optB88-vdW//r2SCAN+rVV10 gives the reaction O-H* + MoCl5 → O-MoCl4* + HCl (with that O pulled off the surface) on hydroxylated monoclinic HfO$_{2}$($\bar{1}$11) slab with a terminal OH density of 2.3 nm⁻² and a bridging OH density of 2.3 nm⁻² (1.31 nm² supercell) (remark: r2SCAN+rVV10 missed its lab check on barriers; a lower path may exist; other bonds change too) a transition-state energy (relative to the separated reactants) of -1.66 eV.